DFT results

bare Ru(0001), C atom (in CH3AlCl; bonded to 3 H and Al) of reacted AlMeCl2 (split into CH3AlCl (on Ru) and Cl (on Ru)), coverage 0.99 per nm² by r2SCAN ΔSCF on r2SCAN+rVV10 geometries (remark: not checked against measurements; other products may be lower) → core-level C 1s binding-energy shift (relative to C bonded to 3 H and Al in gaseous AlMeCl2, after adding the adsorbate-free surface's work function) -2.37 eV, initial-state part of the C 1s shift (relative to C bonded to 3 H and Al in gaseous AlMeCl2, after adding the adsorbate-free surface's work function) -0.31 eV, final-state (screening) part of the C 1s shift (relative to C bonded to 3 H and Al in gaseous AlMeCl2, after adding the adsorbate-free surface's work function) -2.06 eV
α-cristobalite SiO2(101) with 4.9 single silanols per nm², C atom (in C4H13N2Zr; bonded to 3 H and N; C-N 1.44 Å) of the adsorbed product of the step O-Zr(NMe2)3* → O-ZrH(NMe2)2* + MeN=CH2 (earlier: Zr(NMe2)4 binds at O-H and loses NMe2 as HNMe2), coverage 0.61 per nm² by HSE06 ΔSCF on r2SCAN+rVV10 geometries (remark: not checked against measurements; the product may have lower forms) → C 1s core-level shift relative to C bonded to 3 H and N in gas-phase Zr(NMe2)4 0.45 eV
clean Si(100)-p(2×2) surface with asymmetric dimers, C atom (bonded to 3 H and C) of intact adsorbed EtCOOH, adsorbate coverage of 0.85 per nm² by r2SCAN ΔSCF on r2SCAN+rVV10 geometries (remark: not checked against measurements) → core-level C 1s binding-energy shift (relative to C bonded to 3 H and C in gaseous EtCOOH) -1.32 eV, initial-state part of the C 1s shift (relative to C bonded to 3 H and C in gaseous EtCOOH) 0.26 eV, final-state (screening) part of the C 1s shift (relative to C bonded to 3 H and C in gaseous EtCOOH) -1.58 eV
clean (-111) face of HfO$_{2}$ in the monoclinic phase, C atom (in C4H12NSi; bonded to 3 H and C; one of 3 alike) of reacted SiH2(NHtBu)2 (split into C4H12NSi (on Hf and O) and C4H10N (on Hf)), adsorbate coverage of 0.76 per nm² by HSE06 ΔSCF on r2SCAN+rVV10 geometries (remark: not checked against measurements; other products may be lower) → core-level C 1s binding-energy shift (relative to C bonded to 3 H and C in gaseous SiH2(NHtBu)2) 0.32 eV
uncovered (111) face of copper, C atom (bonded to 3 H and C; 2.9 Å above the adsorbate-free surface's top heavy atom) of intact adsorbed AlEt3, adsorbate coverage of 1.14 per nm² by r2SCAN ΔSCF on r2SCAN+rVV10 geometries (remark: not checked against measurements) → core-level C 1s binding-energy shift (relative to C bonded to 3 H and C in gaseous AlEt3, after adding the adsorbate-free surface's work function) -1.22 eV, initial-state part of the C 1s shift (relative to C bonded to 3 H and C in gaseous AlEt3, after adding the adsorbate-free surface's work function) 1.12 eV, final-state (screening) part of the C 1s shift (relative to C bonded to 3 H and C in gaseous AlEt3, after adding the adsorbate-free surface's work function) -2.34 eV
uncovered (111) face of iridium, C atom (bonded to 2 F and C, and to Ir of the surface; one of 2 alike) of intact adsorbed hexafluorobutadiene, adsorbate coverage of 0.98 per nm² by r2SCAN ΔSCF on r2SCAN+rVV10 geometries (remark: not checked against measurements) → C 1s binding energy shift with respect to C bound to 2 F and another C in gaseous C$_{4}$F$_{6}$ (adsorbate-free surface's work function added) -3.35 eV, initial-state component of the C 1s binding-energy shift with respect to C bonded to 2 F and another C in the free C$_{4}$F$_{6}$ molecule (vacuum-referenced by adding the adsorbate-free surface's work function) -0.42 eV, final-state term of the C 1s CLS (ref. C bound to 2 F and C in C$_{4}$F$_{6}$ gas, adsorbate-free surface WF added) -2.93 eV
non-crystalline Al$_{2}$O$_{3}$ carrying 7.2 OH per nm² of surface, C atom (bonded to 2 H, N and C) of intact adsorbed HNEtMe, adsorbate coverage of 0.90 per nm² by HSE06 ΔSCF on r2SCAN+rVV10 geometries (remark: not checked against measurements; one small patch, and a learned potential made the glass; the surface is metastable, as it has a lower form) → core-level C 1s binding-energy shift (relative to C bonded to 2 H, N and C in gaseous HNEtMe) -0.04 eV
uncovered (110) face of molybdenum, C atom (in CH3; bonded to 3 H, and to 3 Mo of the surface) of reacted SiMe3(NMe2) (split into C4H12NSi (on Mo) and CH3 (on Mo)), adsorbate coverage of 0.89 per nm² by PBEsol ΔSCF on r2SCAN+rVV10 geometries (remark: not checked against measurements; other products may be lower) → C 1s BE shift from C attached to 3 H and one Si in TMSDMA vapor, after addition of the adsorbate-free substrate's work function -0.66 eV
bare monoclinic ZrO2(-111), C atom (in C3H9Si; bonded to 3 H and Si; one of 3 alike) of the adsorbed product of the step SiMe3(NMe2) → SiMe3* + NMe2*, coverage 0.75 per nm² by r2SCAN ΔSCF on r2SCAN+rVV10 geometries (remark: not checked against measurements; the product may have lower forms) → ΔE$_{B}$(C 1s) relative to C bound to one Si and 3 H in gaseous (CH3)3SiN(CH3)2 -0.32 eV, C 1s XPS binding energy shift due to initial-state effects, relative to C attached to 3 H and Si in N-(trimethylsilyl)dimethylamine (TMSDMA) vapor 0.72 eV, C 1s XPS shift, final-state part (ref. C bonded to 3 H and 1 Si in SiMe3(NMe2) gas) -1.04 eV
amorphous InGaZnO4 with 6.9 OH per nm², C atom (in C3H9Si; bonded to 3 H and Si; one of 3 alike) of reacted SiMe3Cl (split into C3H9Si (on O) and Cl (on In)), coverage 0.86 per nm² by HSE06 ΔSCF on r2SCAN+rVV10 geometries (remark: not checked against measurements; one small patch, and a learned potential made the glass; the surface is metastable, as it has a lower form; other products may be lower) → ΔBE(C 1s) vs. C bonded to 3 H and 1 Si in Me3SiCl(g) -0.70 eV
SiO$_{2}$ on 4H-SiC(0001) and (000-1) (model 4), C atom (bonded to 1 C at 1.53 Å and 3 Si at 1.98 to 1.99 Å; 1.6 Å from the defect's centre; 3.2 Å into the 4H-SiC from the interface at the C face (000-1) of 4H-SiC) at a Si vacancy (charge +2; 3.9 Å into the 4H-SiC from the interface at the C face (000-1) of 4H-SiC) in a stack by HSE06 ΔSCF (remark: atoms' shifts narrowly missed their lab check; one small model of the interface; atoms move off their sites) → ΔBE (C 1s, same atom, with defect minus without) 1.85 eV
uncovered (110) face of tungsten, C atom (bonded to H, 2 C and Ru; C-C 1.42 to 1.47 Å, C-Ru 2.17 Å) of intact adsorbed Ru(EtCp)2, adsorbate coverage of 0.88 per nm² by RPBE ΔSCF on r2SCAN+rVV10 geometries (remark: not checked against measurements; partly dissociated, with a bond stretched by over 18%) → C 1s binding energy shift relative to C bonded to H, 2 C and Ru in gas-phase Ru(EtCp)2 (1.43, 1.43 and 2.18 Å from its heavy neighbors), with the adsorbate-free surface's work function added -0.80 eV
beta-Ga$_{2}$O$_{3}$, Ge-C pair ($\mathrm{Ge_{Ga}}$–$\mathrm{C_{O}}$), charge -1, on the O site with 4 Ga at 1.87 to 2.07 Å and the Ga site with 4 O at 1.84 to 1.87 Å, atom: C with 1 Ge at 1.82 Å and 3 Ga at 1.95 to 1.98 Å, part of the defect by r2SCAN ΔSCF (remark: such values missed their lab check; less sure, as charge may have moved towards the hole) → C 1s binding energy minus that of interstitial carbon in charge state +4 -11.12 eV, C 1s XPS shift due to final-state effects (referenced to interstitial carbon in the +4 charge state) -1.17 eV
clean (110) surface of RuAl, C atom (in C4H11NSi; bonded to 3 H and C; C-C 1.51 Å) of reacted SiH3(NEt2) (split into C4H11NSi (on Al and Ru) and 2 × H (on Ru)), adsorbate coverage of 1.00 per nm² by RPBE ΔSCF on r2SCAN+rVV10 geometries (remark: not checked against measurements; other products may be lower) → core-level C 1s binding-energy shift (relative to C bonded to 3 H and C in gaseous SiH3(NEt2), after adding the adsorbate-free surface's work function) -1.31 eV
4H-SiC (space group P6$_{3}$mc, No. 186), O interstitial defect, 4H polytype, charge 0, on the C site with 4 Si at 1.88 to 1.90 Å, atom: C with 1 O at 1.41 Å and 3 Si at 1.84 to 1.87 Å, 1.4 Å from the defect by HSE06 ΔSCF on r2SCAN geometries (remark: such values missed their lab check) → C 1s core-level shift relative to the same site in the perfect crystal 0.95 eV, C 1s XPS chemical shift vs. the mean of all carbon sites in the defect-free crystal 0.92 eV